DFT results

| Crystal | Space group | System | Method | Calculated lowest dipole-allowed excitonic transition energy (using the G_0W_0 gap) [eV] |
|---|---|---|---|---|
| Ga6 O9 Pt1 Si2 | Fm-3m | gap: G0W0 | the Bethe-Salpeter equation (on r2SCAN's bands, from G0W0's gap) | 3.34 |
| vanadium antimonate | C2/c | gap: G0W0 | the Bethe-Salpeter equation (on r2SCAN's bands, from G0W0's gap) | 2.87 |
| α-lithium aluminate | - | gap: G0W0 | the Bethe-Salpeter equation (on r2SCAN's bands, from G0W0's gap) | 9.43 |
| LiAsF6 | R-3 | gap: G0W0 | the Bethe-Salpeter equation (on r2SCAN's bands, from G0W0's gap) | 8.92 |
| strontium dialuminate | C2/c | gap: G0W0 | the Bethe-Salpeter equation (on r2SCAN's bands, from G0W0's gap) | 6.29 |
| vacancy-ordered double perovskite cesium hexachlorotitanate | - | gap: G0W0 | the Bethe-Salpeter equation (on r2SCAN's bands, from G0W0's gap) | 3.30 |
| Cs3 O3 Se1 V1 | R3c | - | the Bethe-Salpeter equation (on r2SCAN's bands, from G0W0's gap) | 3.80 |
| nitronium nitrate (N2O5) | P63/mmc | gap: G0W0 | the Bethe-Salpeter equation (on r2SCAN's bands, from G0W0's gap) | 3.92 |
| brannerite-type magnesium metavanadate | C2/m | gap: G0W0 | the Bethe-Salpeter equation (on r2SCAN's bands, from G0W0's gap) | 3.43 |